Computed values

HSE12 gives monoclinic Sn$_3$Ge$_2$Se$_{10}$ (C2/m, No. 12) a calculated minimum direct energy gap of 1.089 eV.

HSEsol gives the (11$\bar{2}$0) face of rhombohedral LaRbSe$_2$ (R$\bar{3}$m, No. 166) (17.6 Å thin film) a calculated minimum direct energy gap of 2.703 eV.

rVV10 gives an atomically thin sheet of monoclinic MoZnO$_4$ (C2/c, No. 15) (2 monolayers) a calculated minimum direct energy gap of 2.762 eV. Experiment gives bulk MoZnO4 (wolframite, P2/c) a band gap of 3.22 eV.

HSE12 gives rhombohedral NiO$_2$ (R$\bar{3}$m, No. 166) a calculated minimum direct energy gap of 3.361 eV.

DFT (LDA) predicts that the (010) surface of Pb4SSe3 (C2/m) (10.7 Å film) has a calculated minimum direct energy gap of 0.287 eV.

rVV10 gives triclinic CdLiBO$_3$ (P$\bar{1}$, No. 2) a calculated minimum direct energy gap of 2.510 eV.

HISS+SOC predicts that the (110) surface of BiAlTe3 (P21/m) (11.1 Å film) has a calculated minimum direct energy gap of 1.240 eV.

HISS predicts that the (11-20) surface of KMg2Cd2As3 (R-3m) (4.4 Å film) has a calculated minimum direct energy gap of 2.133 eV.

rev-vdW-DF2 gives the (100) surface of Sr2HfS4 (Pbam) (14.6 Å film) a calculated minimum direct energy gap of 1.517 eV.

HSE06@PBE predicts that the (110) face of B3 AlAs (8.0 Å thin film) has a calculated minimum direct energy gap of 2.375 eV. Measurements on bulk AlAs (F-43m) find a smallest direct gap of 3.13 eV (Gamma-Gamma).

HSE06+D3 predicts that monoclinic MoWSe$_2$Te$_2$ (Cm, No. 8) has a calculated minimum direct energy gap of 1.478 eV.

HISS+SOC predicts that a (10-10) film of BaO (about 8 Å thick, with Sr for the outermost Ba) has a calculated minimum direct energy gap of 3.526 eV.

HISS+SOC gives Sr3P2 (P-3m1) a calculated minimum direct energy gap of 2.097 eV.

v2-sregTM gives the (11-20) surface of LaPtBi (P63mc) (9.4 Å film) a calculated minimum direct energy gap of 0.348 eV.

DFT-HSE06 predicts that a (100) film of Ba2MgAsSb (about 10 Å thick (on the ordered crystal's own axes)) has a calculated minimum direct energy gap of 1.264 eV.

DFT-HSE06 predicts that the (010) face of monoclinic GaZnAgSe$_3$ (Cm, No. 8) (6.0 Å thin film) has a calculated minimum direct energy gap of 2.520 eV.

DFT-PBEsol gives tetragonal Al$_5$P$_4$Sb (I$\bar{4}$, No. 82) a calculated minimum direct energy gap of 1.561 eV.

HSEsol predicts that the (100) surface of Rb2SiH5F (I4mm) (5.7 Å film) has a calculated minimum direct energy gap of 3.540 eV.

DFT-HSE06 predicts that the (100) face of tetragonal AlInCu$_2$Te$_4$ (I$\bar{4}$2m, No. 121) (9.1 Å thin film) has a calculated minimum direct energy gap of 1.419 eV.

HSE06+D3 gives a sheet of Ti2SnPtSe8 (C2/m) (2 layers) a calculated minimum direct energy gap of 1.195 eV.

DFT-HSE06 predicts that the (11$\bar{2}$0) face of trigonal ZnCd$_2$S$_2$Te (P3m1, No. 156) (8.3 Å thin film) has a calculated minimum direct energy gap of 2.184 eV.

DFT-HSE06 gives Be2SeTe (I-42d) a calculated minimum direct energy gap of 2.928 eV.

DFT-HSE06 gives the (100) face of tetragonal Ga$_2$BAs$_3$ (I$\bar{4}$m2, No. 119) (9.4 Å thin film) a calculated minimum direct energy gap of 1.222 eV.

HISS+SOC gives the (11$\bar{2}$0) face of trigonal PbGeTeO$_6$ (P312, No. 149) (7.7 Å thin film) a calculated minimum direct energy gap of 4.556 eV.

HISS gives the (100) face of orthorhombic PtK$_2$As$_2$ (Cmcm, No. 63) (12.6 Å thin film) a calculated minimum direct energy gap of 0.792 eV.

HISS predicts that the (010) face of monoclinic PdBaO$_3$ (C2/m, No. 12) (8.4 Å thin film) has a calculated minimum direct energy gap of 3.644 eV.

DFT-HSE06 gives triclinic BiSb$_2$GaTe$_6$ (P1, No. 1) a calculated minimum direct energy gap of 1.003 eV.

GW (G0W0 from HSE06) predicts that an atomically thin sheet of trigonal AlAsSiS (P3m1, No. 156) (1L) has a calculated minimum direct energy gap of 4.101 eV.

HISS gives the (100) face of tetragonal La$_2$SrS$_2$F$_4$ (I4/mmm, No. 139) (4.0 Å thin film) a calculated minimum direct energy gap of 4.956 eV.

DFT-HSE06 gives the (100) face of tetragonal SnHgNa$_2$Se$_4$ (I$\bar{4}$, No. 82) (6.7 Å thin film) a calculated minimum direct energy gap of 3.060 eV.

DFT-r2SCAN gives rhombohedral NiSrH$_6$ (R$\bar{3}$m, No. 166) a calculated minimum direct energy gap of 3.038 eV.

DFT (LDA) predicts that the (10$\bar{1}$0) face of rhombohedral AgRbF$_2$ (R$\bar{3}$m, No. 166) (4.7 Å thin film) has a calculated minimum direct energy gap of 1.728 eV.